Simulation summary

bare Cu(111) surface, Co(CO)3(NO) adsorbed on a full inhibitor layer of butanethiol (bound by BuSH → C4H9S* + ½ H2; 6.1 per nm²), in-plane cell area 1.48 nm² by r2SCAN+rVV10 -> shortest O–H distance between the molecule and an inhibitor (O in the molecule, H in the inhibitor) 2.78 Å, height of the precursor's Co relative to the undisturbed layer's topmost non-H atom 3.8 Å, net molecular charge in the adsorbed state (Bader partitioning) -0.11 e